crystal, space group, case, method, remark, result
dissociation of adsorbed C2H6 into adsorbed C2H5 and H on Ru(10-15), -, -, r2SCAN+rVV10//rev-vdW-DF2, not checked against measurements, reaction energy with each species adsorbed separately -0.50 eV
Zr4Al3, P6/mmm, interstitial Al, r2SCAN + transition-state theory with r2SCAN vibrations, this method missed its lab check on diffusion in compounds; a lower path may exist, log10 of the defect diffusivity in the basal plane in cm²/s at 300 °C -4.9
Mo adatom on freestanding h-BN (monolayer) with a Stone-Wales bond-rotation defect, -, at the transition state for passing through, r2SCAN+rVV10, the atom heals the defect, sheet deformation energy 7.22 eV
clean (100)-oriented TiN surface, -, "pyridine adsorbed, 1.16 nm² cell, gas at 10 Pa", transition-state theory on r2SCAN+rVV10, not checked against measurements, "log10(equilibrium coverage) of the molecularly adsorbed species at 250 °C, as a fraction of sites and with reactions neglected -1.2"
Ti3SiC2, P63/mmc, Cu migration by the interstitial mechanism, DFT (r2SCAN), not checked against measurements, migration energy in the (001) plane 0.38 eV; upper bound on the 3D migration barrier 6.86 eV; dissolution energy of Cu at the rate-limiting saddle point (reference: bulk copper) 1.05 eV
(110) face of silicon in which every outermost atom carries one hydrogen atom, -, "reaction PCl3 → PCl2* + Cl* (opening one of the surface's Si-Si bonds), 1.25 nm² cell, gas at 10 Pa", transition-state theory on HSE06-D3(BJ)//r2SCAN+rVV10, r2SCAN+rVV10 missed its lab check on sticking probabilities; with estimated vibrations, log10(k/s⁻¹) from the adsorbed state at 250 °C -11.7
C5H6(ad) → C5H5(ad) + H(ad) on Mo3Si(110) (Si-terminated), -, -, optB88-vdW//rev-vdW-DF2, not checked against measurements, reaction energy with each species adsorbed separately 0.37 eV
wurtzite aluminum nitride, P6_3mc, "substitutional zirconium impurity at the aluminum site, charge +1, atom: N with 4 Al at 1.91 to 1.96 Å and 1 Zr at 2.91 Å, 2.9 Å from the defect", DFT (r2SCAN), -, ground-state q_Bader(N) -2.39 e; Bader charge difference Δq of N (defective minus pristine crystal) 0.01 e
elementary step *Zn(C2H5) + *H → *Zn + *C2H6 over Ni(111), -, -, r2SCAN+rVV10//rev-vdW-DF2, the same calculation in rev-vdW-DF2 missed its lab check, Ea relative to separately adsorbed reactants 1.46 eV
amorphous gallium-zinc oxide (1:5 Ga:Zn), -, "Zn atom (bonded to 4 O at 1.90 to 2.02 Å), defect-free, quenched sample 1", LAK on r2SCAN geometries, such values missed their lab check; a learned potential made the glass, QCC C_Q for Zn-67 17.9 MHz
"tetragonal (P42/nmc) phase of Hf0.5Zr0.5O2 doped with Sc on 12.5% of cation sites, with 3.12% of the O sites vacant for charge compensation", -, "clamped to the polar phase's (111) plane at -2% biaxial strain, in its own lowest orientation, one quasi-random Hf14Zr14Sc4O62 cell", r2SCAN+rVV10, -, Bader charge of Sc (average) 2.11 e; Bader charge of Hf (average) 2.73 e; Bader charge of Zr (average) 2.69 e; Bader charge of O (average) -1.36 e
the gas-phase dissociation HCOF → HCO + F, -, -, ωB97M-V//ωB97X-D3(BJ), not checked against measurements, bond dissociation energy (BDE) at 0 K 5.16 eV
gas-phase reaction Mo(MeCp)(CO)(NO) + SiH3OH → MoH(OSiH3)(MeCp)(CO)(NO), -, "second reactant: a molecular model of a lone silanol, in its smallest model; surface modeled: silica", ωB97M-V//ωB97X-D3(BJ), -, "transmission coefficient κ (Eckart tunneling, highest TS, 100 °C) 1; transmission coefficient κ (Eckart tunneling, highest TS, 200 °C) 1; transmission coefficient κ (Eckart tunneling, highest TS, 300 °C) 1; transmission coefficient κ (Eckart tunneling, highest TS, 400 °C) 1"
anatase (titanium dioxide), -, "substitutional nitrogen impurity at the oxygen site, charge 0, spin 1/2, about C2v symmetry, nucleus: O with 3 Ti at 1.92 to 2.00 Å, 4.07 Å from the atom with the most spin", r2SCAN on HSE06 geometries, this charge is never the stable one; in a test radical the isotropic part was over 25% off the all-electron value, "Fermi contact hyperfine coupling a_iso of ¹⁷O 1.53 MHz; oxygen-17 anisotropic hyperfine constant b, defined by A∥ = a + 2b -0.09 MHz"
NH2/NH-terminated amorphous Si3N4 after structural rearrangement, -, "one impact of a neutral 15 eV Ar atom, incident along the normal, aimed at a point 0.1 Å from the middle of the widest gap between the top atoms, on a line that passes 1.87 Å from H 2.1 Å below the top and 0.54 Å from N 3.1 Å below the top, slab at 0 K", r2SCAN molecular dynamics, "not checked against measurements; one trajectory, not a mean; a learned potential made the glass", angle of emergence of the backscattered Ar from the normal 45 deg; scattering angle of reflected Ar relative to the incident direction 135 deg
formation of Al(CH3CH(CH2)CH3)2Br* and ScBr2* from Al(CH3CH(CH2)CH3)2* and ScBr3* on the Al/Sc termination of Al3Sc(111), -, -, optB88-vdW//rev-vdW-DF2, the same calculation in rev-vdW-DF2 missed its lab check; no saddle was found on the path, "activation energy along the proposed path, from separately adsorbed reactants 0.90 eV"
amorphous Ga-Zn oxide (Ga:Zn = 1:2), -, "Ga atom (neighbours O at 1.81, 1.84, 1.86 and 1.88 Å; nearest metal Zn at 2.79 Å; 2.88 Å from the defect) at an O vacancy (charge +2; the missing O was bonded to 2 Ga and 2 Zn; nearest metals Zn at 1.6 Å, Zn at 2.1 Å, Ga at 2.4 Å, Ga at 2.9 Å and Zn at 3.1 Å)", DFT (r2SCAN), such values missed their lab check; a learned potential made the glass; includes a lasting rearrangement of the glass, ⁷¹Ga NMR quadrupolar coupling parameter C_Q 14.8 MHz; asymmetry ηQ of the quadrupole coupling tensor 0.68
amorphous In-Ga-Zn oxide (In:Ga:Zn = 1:1:4), -, "H atom (neighbours Zn at 1.64 Å (which has 3 O), Zn at 1.73 Å (4 O); nearest O at 2.68 and 2.73 Å) at an O vacancy holding one H (charge 0; as H on metal; the missing O was bonded to 4 Zn; nearest metals Zn at 1.5 Å, Zn at 2.3 Å, Zn at 2.9 Å, Zn at 3.1 Å and Zn at 3.2 Å)", LAK on r2SCAN geometries, a learned potential made the glass; it may ionize in a larger cell; this form is never the stable one in HSE06, l = 0 component of the spin population in the atom's PAW augmentation sphere 0.006 electrons
GaAs, F-43m, "Se on As's site at the intrinsic stacking fault on (111), charge +1", r2SCAN (VASP), -, "selenium Bader net charge at the nearest site to the fault plane -0.8 e; closest selenium–gallium contact at the position nearest the plane of the fault 2.568 angstrom; off-site shift Δr(Se) at the site closest to the fault 0.00 angstrom; net atomic charge of Se from Bader analysis, far from the fault -0.7 e; shortest nearest-neighbour distance d(Se–Ga) at a site remote from the fault 2.566 angstrom; off-site shift Δr(Se) at a site remote from the fault 0.00 angstrom"
amorphous indium-gallium oxide (3:1 In:Ga), -, "In atom (bonded to 6 O; 3.66 Å from the defect) at an O vacancy holding two H (charge +2; as one H on metal and a hydroxyl; the missing O was bonded to 2 In and 2 Ga; nearest metals Ga at 2.0 Å, In at 2.2 Å, Ga at 2.2 Å, In at 2.7 Å and Ga at 3.4 Å)", HSE06 on r2SCAN geometries, "such values missed their lab check, which had only other elements; a learned potential made the glass", ¹¹⁵In NQCC (C_Q) -92 MHz
"Ir(111), with a quarter layer of O in fcc hollows (2×2)", -, "C atom (in C5H4N; bonded to H and 2 C; one of 3 alike) of reacted pyridine (split into C5H4N (on Ir and O) and H (on Ir)), coverage 0.98 per nm²", RPBE ΔSCF on r2SCAN+rVV10 geometries, "its lab check passed, but had no case like this; other products may be lower", C 1s XPS peak position on a Fermi-referenced binding-energy scale calibrated with one measured line 283.93 eV
tetragonal (P42/nmc) Hf0.25Zr0.75O2 with uncompensated O vacancies on 1.56% of the O sites, -, "stress-free, one quasi-random Zr24Hf8O63 cell", HSE06 on r2SCAN+rVV10 geometries, not checked against measurements, computed band-gap energy (counting any defect levels) 2.26 eV
N at the Σ9 (114)[1-10] symmetric tilt grain boundary in fcc Rh, -, "most stable site, one solute atom per 1.23 nm²", DFT (r2SCAN), -, nearest Rh neighbour distance from the N solute 1.88 angstrom; N solute charge from Bader analysis -0.79 e; site volume of the N solute from Voronoi tessellation 10.2 Å^3
"tetragonal (P42/nmc) phase of HfO2 doped with Ca on 9.38% of cation sites, with 4.69% of the O sites vacant for charge compensation", -, "stress-free, one quasi-random Hf29Ca3O61 cell", r2SCAN+rVV10, "not checked against measurements; the tetragonal cell is distorted, and is tetragonal only on average; the cell is held, and may deform if free; nearer to cubic than to tetragonal", average ion-clamped dielectric constant ε∞ 4.57